r2SCAN+U predicts that Er7Mn8O24 [Pm] has a D_calc of 7.75 g cm⁻³, an energy relative to competing phases of 60 meV per atom and a density of states at the Fermi energy of 0.08 per eV per atom.

DFT-r2SCAN predicts that InSn2Te [P-3m1] has a formation energy of -0.22 eV atom⁻¹.

DFT-r2SCAN gives RuRe2O6 [P21/c] a volume of 10.7 A^3/atom.

r2SCAN+U gives AgCo(SeO4)2 [C2/m] a maximum local moment m_max of 2.62 μB, a magnetisation μ0M of 0.00 T and a lowest energy among non-FM spin configurations, referenced to FM of -28 meV per magnetic atom.

DFT-r2SCAN predicts that MnTc3O8 [C2/m] has a volume of 10.6 A^3/atom.

r2SCAN+rVV10 gives MoMn3AlAs4 [Pm] a formation energy of -0.34 eV atom⁻¹.

r2SCAN+rVV10 gives barium zirconium selenide [Cmc2_1] a net spin moment of 0.00 Bohr magnetons per atom.

r2SCAN+rVV10 gives TlPm4Se3 (100) [I4/mmm] an electron work function of 3.17 eV.

DFT-HSE06 gives Be6Al2O9 [P-31m] a theoretical bandgap energy of 8.75 eV.

r2SCAN+rVV10 predicts that Al3CO2 [P2_1/c] has a formation energy of -1.90 eV atom⁻¹.

r2SCAN+rVV10 gives HgBe3O4 [Pca2_1] a volume of 8.8 A^3/atom.

DFT-r2SCAN gives CsBiMoSe5 [P1] an energy relative to competing phases of 48 meV per atom and a density of states at the Fermi energy of 0.09 per eV per atom.

DFT-r2SCAN predicts that Ta3MoNi8Ga4 [Pm-3m] has a net spin moment of 0.00 Bohr magnetons per atom.

r2SCAN+DMFT at 600 K with a fixed double counting, paramagnetic gives Mg3CoNiAl [F-43m] (double counting: fixed, bands: r2scan, kelvin: 600) a DMFT spectral gap in the paramagnetic state of 0.0 eV, a correlation-induced mass enhancement calculated with DMFT of 1.30, a Sommerfeld constant per formula unit calculated within DMFT of 15.4 mJ/(mol K²), a largest long-time local moment (z component, paramagnetic DMFT) of 0.30 μB and a maximum DMFT instantaneous local moment √⟨m_z²⟩ of 1.38 μB.

r2SCAN+rVV10 predicts that Sc2SbTe3 [P21/m] has a D_calc of 5.52 g cm⁻³, an energy relative to competing phases of 39 meV per atom, an E_coh per atom of 4.28 eV atom⁻¹ and a density of states at the Fermi energy of 0.20 per eV per atom.

DFT-r2SCAN gives TiTaS6 (10-1) [P-1] a specific surface energy of 0.21 J/m^2.